Within PET-OMat-S (machine-learned potential), the point defect As<sub>Ge</sub> (site 3 of 3) in hexagonal ScMn<sub>6</sub>Ge<sub>6</sub> in P6/mmm, hexagonal (1 of 18 replaced) is found to have a substitution energy E<sub>sub</sub> of -0.1 eV.
The point defect Ti<sub>In</sub> in rhombohedral In<sub>2</sub>S<sub>3</sub> in R-3c, rhombohedral (1 of 16 replaced) was studied in DFT (LDA) (remark: doubtful: it includes the strain energy of another functional's geometry), where its substitution energy E<sub>sub</sub> equals -1.6 eV.
The point defect Na<sub>Ta</sub> in Ta<sub>2</sub>GaC MAX phase in P6<sub>3</sub>/mmc, hexagonal (1 of 16 replaced) was studied in DFT-r2SCAN, where its substitution energy E<sub>sub</sub> equals 2.4 eV.
The point defect Si<sub>Al</sub> in rhombohedral Nb<sub>2</sub>CuAl<sub>3</sub> in R-3m, rhombohedral (1 of 12 replaced) was studied in r2SCAN+SOC (remark: doubtful), where its substitution energy E<sub>sub</sub> equals 0.1 eV.